We ran MACE-MPA-0 (machine-learned potential) on potassium scandium titanium oxide (KScTi$_{2}$O$_{6}$) (P4/mmm, tetragonal) and found that its E$_{f}$ is -2.88 eV/atom.

Experimentally, unstrained LaBO3 (Pnma) has a static permittivity of 12.5 (ceramic, at microwave frequency). When monoclinic LaBO$_{3}$ (uniaxial [001] strain of -1%) is calculated with PBE, the static dielectric constant ε$_{0}$ is 17.4.